{"formula": "W3MoO12", "sg": "Pmm2", "case": "+1.5% biaxial strain in the (100) plane, other dimensions held", "xc": "DFT-PBEsol", "remark": "doubtful", "hole mass (harmonic mean over directions) [m_e]": 1.675}
{"formula": "Ag3ClBr2", "sg": "P-6m2", "xc": "DFT-PBE", "remark": "doubtful", "hole mass (harmonic mean over directions) [m_e]": 0.943}
{"formula": "Cu2InGaO4", "sg": "P2/m", "case": "uniaxial [100] strain of -3%, laterally clamped", "xc": "DFT (LDA)", "remark": "doubtful", "hole mass (harmonic mean over directions) [m_e]": 1.024}
{"formula": "Cu2CdSiSe4", "sg": "I-4", "case": "(001) biaxial strain, ε = +1.2%", "xc": "DFT-PBEsol", "hole mass (harmonic mean over directions) [m_e]": 0.163, "energy relative to the unstrained cell [meV/atom]": 1.236, "mean in-plane stress, positive in tension [GPa]": 0.778}
{"formula": "AlScO3", "sg": "Pm-3m", "xc": "DFT-r2SCAN", "hole mass (harmonic mean over directions) [m_e]": 0.660}
{"formula": "SrAl2ZrO6", "sg": "P4/mmm", "xc": "DFT (LDA)", "hole mass (harmonic mean over directions) [m_e]": 0.769}
{"formula": "K2TaNbO6", "sg": "Pmm2", "case": "shear strain of +1.2% between the [001] and [100] directions", "xc": "DFT-PBE", "remark": "doubtful: the cells may differ in a second way, such as a distortion that only some of them made, so their differences needn't come from the stated change", "hole mass (harmonic mean over directions) [m_e]": 1.545, "energy relative to the unstrained cell [meV/atom]": -0.306, "shear stress [GPa]": 0.852}
{"formula": "Hf3SiO8", "sg": "Amm2", "xc": "DFT (LDA)", "remark": "doubtful", "hole mass (harmonic mean over directions) [m_e]": 2.323}
{"formula": "Sr2HfSnO6", "sg": "P4/mcc", "xc": "r²SCAN+rVV10", "remark": "doubtful", "hole mass (harmonic mean over directions) [m_e]": 2.268}
{"formula": "Sc2AlBN4", "sg": "Pm", "xc": "DFT (LDA)", "remark": "doubtful: the gap is so narrow that the bands may be inverted", "hole mass (harmonic mean over directions) [m_e]": 2.061}
{"formula": "Sc2InGaS6", "sg": "R3", "xc": "DFT-PBEsol", "remark": "doubtful", "hole mass (harmonic mean over directions) [m_e]": 0.736}
{"formula": "Ba3MgNb2O9", "sg": "P-3m1", "case": "under 7.5 GPa pressure", "xc": "DFT-r2SCAN", "remark": "doubtful", "hole mass (harmonic mean over directions) [m_e]": 1.249}
{"formula": "BaCaSn2O6", "sg": "Pm", "xc": "DFT-PBEsol", "remark": "doubtful", "hole mass (harmonic mean over directions) [m_e]": 1.120}
{"formula": "CuAu-I Al0.5In0.5As", "case": "uniaxial [110] strain of +1.6%, laterally clamped", "xc": "PBEsol+D3", "hole mass (harmonic mean over directions) [m_e]": 0.110, "energy relative to the unstrained cell [meV/atom]": 1.847, "uniaxial stress, positive in tension [GPa]": 1.515}
{"formula": "In5Ga3Te3Se5", "sg": "Cm", "case": "-2% uniaxial strain parallel to [010]", "xc": "PBE+D3(BJ)", "remark": "doubtful: the gap is so narrow that the bands may be inverted", "hole mass (harmonic mean over directions) [m_e]": 0.108}
{"formula": "Zr2Si3C5", "sg": "P3m1", "xc": "DFT-r2SCAN", "hole mass (harmonic mean over directions) [m_e]": 0.474}
{"formula": "Sr2PbTiO6", "sg": "P4mm", "xc": "DFT-PBEsol", "hole mass (harmonic mean over directions) [m_e]": 1.443}
{"formula": "InGaSe2", "sg": "R3m", "xc": "rev-vdW-DF2", "remark": "doubtful: the gap is so narrow that the bands may be inverted", "hole mass (harmonic mean over directions) [m_e]": 0.080}
{"formula": "ordered Sn0.5Ge0.5O2", "sg": "Pnc2", "case": "+3% (001) biaxial strain, out-of-plane dimension fixed", "xc": "DFT-PBEsol", "remark": "doubtful", "hole mass (harmonic mean over directions) [m_e]": 1.970}
{"formula": "ordered Ge1.5Si1.5N4", "sg": "Pm", "case": "+1.6% (010) biaxial strain, out-of-plane dimension fixed", "xc": "DFT (LDA)", "hole mass (harmonic mean over directions) [m_e]": 1.561}
{"formula": "GeSi11", "sg": "Cm", "xc": "GFN1-xTB (tight binding)", "hole mass (harmonic mean over directions) [m_e]": 0.287, "shear modulus (Hill average) [GPa]": 45.51, "Young's modulus (Hill average) [GPa]": 115.5, "Poisson's ratio (Hill average)": 0.269, "Vickers hardness (empirical estimate) [GPa]": 6.872}
{"formula": "wolframite-type MgWO4", "sg": "P2/c", "xc": "DFT-r2SCAN", "remark": "doubtful", "hole mass (harmonic mean over directions) [m_e]": 3.693}
{"formula": "ordered W0.75Mo0.25S2", "sg": "P-6m2", "case": "(0001) biaxial strain, ε = +2.25%", "xc": "PBE+D3(BJ)", "hole mass (harmonic mean over directions) [m_e]": 0.594, "energy relative to the unstrained cell [meV/atom]": 15.26, "mean in-plane stress, positive in tension [GPa]": 6.185}
{"formula": "WMoS3Se", "sg": "Cm", "xc": "PBE+D3(BJ)", "hole mass (harmonic mean over directions) [m_e]": 0.729}
{"formula": "SbSI", "sg": "Pnma", "case": "+1% biaxial strain in the (001) plane", "xc": "PBE+D3(BJ)", "remark": "doubtful", "hole mass (harmonic mean over directions) [m_e]": 0.482}
{"formula": "Al6PAs5", "sg": "Pm", "case": "-3% biaxial strain in the (001) plane", "xc": "DFT (LDA)", "hole mass (harmonic mean over directions) [m_e]": 0.259}
{"formula": "InGaS2", "sg": "P3m1", "xc": "PBE+D3(BJ)", "hole mass (harmonic mean over directions) [m_e]": 0.343}
{"formula": "BaSrTi2O6", "sg": "Amm2", "case": "shear strain of +1.2% between the [010] and [001] directions", "xc": "DFT-PBE", "remark": "doubtful", "hole mass (harmonic mean over directions) [m_e]": 1.253}
{"formula": "Li2TaNbO6", "sg": "R3", "case": "(0001) biaxial strain, ε = -1.5%", "xc": "DFT-PBEsol", "remark": "doubtful", "hole mass (harmonic mean over directions) [m_e]": 1.737}
{"formula": "spinel ZnGa2O4", "xc": "DFT-PBEsol", "hole mass (harmonic mean over directions) [m_e]": 1.443}
{"formula": "Mg2Cd3S4Te", "sg": "I-4m2", "xc": "DFT-PBEsol", "hole mass (harmonic mean over directions) [m_e]": 0.536, "shear modulus (Hill average) [GPa]": 16.33, "Young's modulus (Hill average) [GPa]": 44.56, "elastic constant C11 [GPa]": 86.16, "elastic constant C12 [GPa]": 36.59}
{"formula": "Hf4S7Se", "sg": "P3m1", "case": "-2.25% biaxial strain in the (0001) plane, other dimensions held", "xc": "DFT (LDA)", "hole mass (harmonic mean over directions) [m_e]": 0.291}